Ca3N2 [Ia-3] / r2SCAN+rVV10 / modulus of rigidity 36 GPa / Young modulus 93 GPa
rhombohedral N2 Y1 Zr1 [R-3m, #166] / Meep, on r2SCAN / wire-grid extinction ratio (ER) at λ = 365 nm 6.8 dB / transmission of the wire grid at 365 nm 79 %